First-principles data

We ran r²SCAN on Y₃Ir₂In₃ [P6̄2m] and found that its formation energy per atom is -0.74 eV per atom.

We ran r²SCAN on YIr₂ [P6₃/mmc] and found that its magnetic moment is 0.00 μB/atom.

When the Ba₅Ga₂ (211) surface [Ibam] is calculated with PBEsol, the surface energy per unit area is 0.36 J m-2.

We ran r2SCAN+rVV10 on NaMg₂AlTe₄ [Pc] and found that its theoretical density is 3.75 g/cm^3, its energy above the lowest-energy combination of other phases is 32 meV per atom and its E_coh is 3.20 eV per atom.

We ran r²SCAN on CuAl₃PN₅ [C222₁] and found that its high-frequency dielectric constant ε_∞ (r2SCAN) is 4.95.

We ran r²SCAN on trirutile Al₂TeO₆ and found that its calculated bandgap is 3.06 eV.

When LiB₂₂N₂₂ [P1̄] is calculated with r2SCAN+rVV10, the bulk modulus is 142 GPa.

When Ca2DyTaO6 [P21/c] is calculated with r²SCAN (remark: 4f moments left out), the magnetic moment is 0.00 μB/atom.

We ran HSE06 on hexagonal Mg₃BN₃ and found that its calculated direct band gap is 2.53 eV.

When NaSiAsTe [Pca21] is calculated with HSE06, the calculated bandgap is 2.13 eV.

We ran r²SCAN on BaSi₂O₅ [P2₁/c] and found that its formation energy per atom is -3.03 eV per atom. In the lab, BaSi2O5 (Pnma) shows a formation enthalpy of -585.5 kcal/mol (298 K).

We ran r²SCAN on quartz-type BPO₄ and found that its theoretical density is 3.06 g/cm^3, its energy above the lowest-energy combination of other phases is 27 meV per atom and its E_coh is 5.94 eV per atom. Experimentally, BPO4 (P3121) has a density of 3.05 g/cm³ (quartz type, sink-float).

When TcSi₂₄O₄₇ [P1] is calculated with r²SCAN, the formation energy per atom is -2.88 eV per atom.

We ran r²SCAN on a dilute Cu solute in HfTi7N8 [Fm-3m] and found that its Cu solution enthalpy is 2.05 eV, its Cu solution enthalpy at saturation is 2.05 eV, its lattice volume change per dissolved copper atom is -3.9 Å³ and its heat of solution at saturation minus that from the element is 0.00 eV.

When Pd₂PtGe₃ [Pnma] is calculated with r²SCAN, the calculated bandgap is 0.00 eV.

We ran r²SCAN on the (20-1) surface of ZnSnSiO5 [P21/m] and found that its surface energy per unit area is 1.00 J m-2.

We ran the study of adsorption in HSE06 (starting from r2SCAN+rVV10's structures) on the (010) surface of PtSnS [Pca21] (slab: large) and found that its CO adsorption energy (HSE06) is -0.92 eV.

We ran r²SCAN on LiPtSb₂ [P3̄m1] and found that its calculated bandgap is 0.00 eV.

We ran r²SCAN on LiMg₄CoF₁₂ [P2₁] and found that its mean atomic volume is 10.8 Å³/atom.

When CsIr(SO4)2 [C2/m] is calculated with the study of doping limits (r2SCAN, against HSE06's band edges), the E_F − E_V at the p-type doping limit is -1.70 eV.

When Ga3AsO6 [R3m] is calculated with HSE06, the calculated direct band gap is 5.11 eV and the calculated band gap with SOC is 4.71 eV.

We ran r²SCAN on Pt₂Te [P6₃/mmc] and found that its theoretical density is 14.65 g/cm^3, its energy above the lowest-energy combination of other phases is 65 meV per atom, its E_coh is 4.73 eV per atom and its DOS at E_F is 0.50 per eV per atom.

When Mg4As2Se [Fd-3m] is calculated with r²SCAN, the magnetic moment is 0.00 μB/atom.

When Ru2B [P63/mmc] is calculated with r²SCAN, the bulk modulus is 319 GPa.

We ran r2SCAN+rVV10 on Hg4Zn3BeSe8 [P2221] and found that its formation energy per atom is -0.53 eV per atom.

When Ti₄Mn₂CoSn [R3̄m] is calculated with r²SCAN, the shear modulus is 50 GPa and the Young's modulus (Y) is 128 GPa.

We ran PBEsol on LaRhAuSi [Cmcm] and found that its shear modulus is 38 GPa and its Young's modulus (Y) is 104 GPa.

We ran r²SCAN on antiperovskite Mn3NiN [Pm-3m] and found that its magnetic moment is 0.00 μB/atom.

We ran r²SCAN on Ba₂₄AgIn₁₆P₃₁ [P1] and found that its shear modulus is 21 GPa and its Young's modulus (Y) is 54 GPa.

We ran HSEsol on YCu₁₆Zn₇AlSi₇Te₃₂ [Cm] and found that its calculated bandgap is 0.98 eV.

We ran r²SCAN on Co₂SiB₂ [Immm] (remark: the magnetic order is undecided) and found that its magnetic moment is 0.00 μB/atom.

We ran r2SCAN+rVV10 on SrBi2O4 [P42/mbc] and found that its magnetic moment is 0.00 μB/atom.